First-principles data

With SevenNet-0 (machine-learned potential), we obtain for Na4AgI5 [R-3m] a formation energy per atom of -1.2 eV per atom. With PBEsol, we obtain for Ti₂SiGeO₈ [Pmma] a formation energy per atom of -2.6 eV per atom. With PBEsol, we obtain for HgPbBaO₂Cl₂ [Cm] a formation energy per atom of -1.6 eV per atom. With SevenNet-0 (machine-learned potential), we obtain for uranyl oxide (UO₃) [Pm3̄m] a formation energy per atom of -3.1 eV per atom. As measured, UO3 (Pm-3m) has a formation enthalpy of -1209 kJ/mol (δ, 298.15 K). Calculations on Pb₄SSe₂Te [I4̄2m] with PBEsol yield a formation energy per atom of -0.2 eV per atom. Calculations on Cd₂ZnS₂Se [I4mm] with PBEsol yield a formation energy per atom of -0.5 eV per atom. Calculations on PdPt₂Ni₂Ru [I4mm] with PBEsol yield a formation energy per atom of 0.0 eV per atom. Calculations on Au4AgGa [Cmmm] with SG4 yield a formation energy per atom of -0.1 eV per atom. Calculations on CdPb₃S₂Se₂ [R3m] with LDA (remark: doubtful: it includes the strain energy of another functional's geometry) yield a formation energy per atom of -0.5 eV per atom. With HSE06, we obtain for BiCuEu [P6₃/mmc] (remark: doubtful: it includes the strain energy of another functional's geometry) a formation energy per atom of -0.7 eV per atom. With PET-OMat-S (machine-learned potential), we obtain for TaMnSe₃ [P2₁/m] (remark: doubtful: it includes the strain energy of another functional's geometry) a formation energy per atom of -0.6 eV per atom. Calculations on HgCl2 [Fm-3m] with r²SCAN+D3(BJ) yield a formation energy per atom of -0.6 eV per atom. Experiment gives HgCl2 (orthorhombic, Pnma) a formation enthalpy of -224.3 kJ/mol. With PBEsol, we obtain for LuY₂La₃O₉ [P3m1] a formation energy per atom of -3.5 eV per atom. Calculations on TiAl₂MnO₆ [R3] with PBEsol (remark: not the ground state) yield a formation energy per atom of -2.7 eV per atom. With PBEsol, we obtain for Pt₅Cr [Pm] a formation energy per atom of -0.1 eV per atom. With SevenNet-l3i5 (machine-learned potential), we obtain for ScYCs₂O₄ [P3̄m1] a formation energy per atom of -2.6 eV per atom. With r²SCAN+rVV10, we obtain for SnGeSeTe [R3m] a formation energy per atom of -0.2 eV per atom. Calculations on Ga₇Ti [Fm3̄m] with r2SCAN yield a formation energy per atom of 0.0 eV per atom. Calculations on NiFeHfSi₂ [Cccm] with SevenNet-l3i5 (machine-learned potential) yield a formation energy per atom of -0.7 eV per atom. With SevenNet-l3i5 (machine-learned potential), we obtain for CdSr₂H₆ [I4/mmm] (remark: doubtful: it relaxed to a cell whose proportions differ from the given one's by over 8%) a formation energy per atom of -0.3 eV per atom. Calculations on Mg2PdCu3 [R-3m] with r2SCAN yield a formation energy per atom of -0.3 eV per atom. With MACE-MPA-0 (machine-learned potential), we obtain for CoFe₂Mn₃ [Cm] a formation energy per atom of 0.0 eV per atom. With r2SCAN, we obtain for MgSr₂S₃ [P3̄m1] a formation energy per atom of -2.1 eV per atom. With HSE06, we obtain for Ru2PtAl3 [P4/mmm] a formation energy per atom of -1.1 eV per atom. Calculations on TcMgF₆ [R3̄] with r2SCAN yield a formation energy per atom of -2.8 eV per atom. With RPA@PBEsol, we obtain for NiScNS [P4/mmm] (remark: doubtful: it includes the strain energy of another functional's geometry) a formation energy per atom of -0.9 eV per atom. With TPSS, we obtain for thortveitite-type magnesium diarsenate [C2/m] (remark: doubtful: it includes the strain energy of another functional's geometry) a formation energy per atom of -1.9 eV per atom. Calculations on Zn₂BeMnS₄ [I4̄2m] with optB86b-vdW (remark: doubtful: it includes the strain energy of another functional's geometry) yield a formation energy per atom of -0.9 eV per atom. Calculations on VCsBr₆ [F4̄3m] with PBEsol yield a formation energy per atom of -1.1 eV per atom. Calculations on InCuGa2O4 [P-6m2] with r2SCAN yield a formation energy per atom of -1.6 eV per atom. With r2SCAN, we obtain for Mg₇S₂Te₅ [R3m] a formation energy per atom of -1.2 eV per atom. Calculations on W₄Ta₂C₃N₃ [P3m1] with r²SCAN+D3(BJ)-ATM+SOC yield a formation energy per atom of -0.5 eV per atom.